Simulation summary

Q: What does SOGGA give for Cu2 Ga1 Mg1 in P4/mmm (remark: without LO-TO splitting)?
A: The maximum zone-center phonon frequency (no LO-TO splitting) is 311 cm^-1.

Q: What does PBEsol give for Bi1 Cr1 O4 in C2/c (remark: doubtful: it relaxed to a cell whose proportions differ from the given one's by over 8%; without LO-TO splitting)?
A: The maximum zone-center phonon frequency (no LO-TO splitting) is 777 cm^-1.

Q: What does MACE-MPA-0 (machine-learned potential) give for B2 LaAg (remark: without LO-TO splitting)?
A: The maximum zone-center phonon frequency (no LO-TO splitting) is 92 cm^-1.

Task: estimate the LDA result for Ag1 Hg2 In1 S4 in I-42m (remark: without LO-TO splitting).
Answer: maximum zone-center phonon frequency (no LO-TO splitting) 315 cm^-1